vacancy-ordered double perovskite cesium zirconium bromide was studied in r²SCAN+rVV10, where its cell volume per atom equals 34.9 A^3/atom.
Within DFT (r2SCAN), TiNbB4 (Immm) is found to have a cell volume per atom of 8.9 A^3/atom.